When the N<sub>O</sub>–V<sub>Y</sub> complex in bixbyite Y<sub>2</sub>O<sub>3</sub> (charge 0, spin 1, on the Y site with 6 O at a mean 2.28 Å, about C1 symmetry, nucleus: Y with 5 O at 2.16 to 2.29 Å and 1 N at 2.70 Å, 2.7 Å from the atom with the most spin) is calculated with PBEsol on HSE06 geometries (remark: the isotropic part lacks core polarization), the ⁸⁹Y Fermi contact coupling a<sub>iso</sub> is -6.36 MHz and the anisotropic ⁸⁹Y hyperfine parameter b (A∥ = a + 2b) is -1.25 MHz.